CrVO4 (I4_1md, no. 109) by PBE -> formation enthalpy -2.17 eV atom⁻¹
FeMoPSb (Pm, no. 6) by WC (remark: doubtful: it includes the strain energy of another functional's geometry) -> formation enthalpy -0.22 eV atom⁻¹
ferroelectric LiNbO3 (R3c) by SevenNet-0+D3(BJ) (machine-learned potential) -> formation enthalpy -2.55 eV atom⁻¹; vs measured: formation enthalpy = -1365.2 kJ/mol (hexagonal, 298 K)
W2Mo2Te3SSe4 (Pm, no. 6) by revTPSS (remark: doubtful: it includes the strain energy of another functional's geometry) -> formation enthalpy -0.48 eV atom⁻¹
chalcopyrite ZnSnP2 by rev-vdW-DF2 (remark: doubtful: it includes the strain energy of another functional's geometry) -> formation enthalpy -0.19 eV atom⁻¹; vs measured: formation enthalpy = -86.6 kJ/mol
SrPtIn2 (Cmcm) by PBEsol (remark: doubtful: it includes the strain energy of another functional's geometry) -> formation enthalpy -0.70 eV atom⁻¹
SnPb3Se2Te2 (I4/mmm, no. 139) by MS2 (remark: doubtful: it includes the strain energy of another functional's geometry) -> formation enthalpy -0.38 eV atom⁻¹
α-GeTe (R3m) by SCAN (remark: doubtful: it includes the strain energy of another functional's geometry) -> formation enthalpy -0.05 eV atom⁻¹; vs measured: formation enthalpy = -33.5 kJ/mol
VNbO5 (P2/m, no. 10) by LAK (remark: doubtful: it includes the strain energy of another functional's geometry) -> formation enthalpy -2.57 eV atom⁻¹
Ga2Al2As3Sb (Pmm2, no. 25) by PBE+D3(BJ) (remark: doubtful: it includes the strain energy of another functional's geometry) -> formation enthalpy -0.27 eV atom⁻¹
TiSnS4 (C2/m, no. 12) by PBE+D3(BJ) -> formation enthalpy -0.91 eV atom⁻¹
SiGeO4 (P6_3mc, no. 186) by LDA (remark: doubtful: it includes the strain energy of another functional's geometry) -> formation enthalpy -2.42 eV atom⁻¹
ZrTiNb2N4 (C2/m, no. 12) by rev-vdW-DF2 (remark: doubtful: it includes the strain energy of another functional's geometry) -> formation enthalpy -1.53 eV atom⁻¹
Lu2Sc3N5 (Immm, no. 71) by PET-OMAD-S+D3(BJ) (machine-learned potential) -> formation enthalpy -2.02 eV atom⁻¹
In2GaTe3 (P-3m1) by r2SCAN -> formation enthalpy -0.33 eV atom⁻¹
hexagonal NbSi2 by PET-OMat-S (machine-learned potential) -> formation enthalpy -0.54 eV atom⁻¹; vs measured: formation enthalpy = -32.1 kcal/mol (298 K)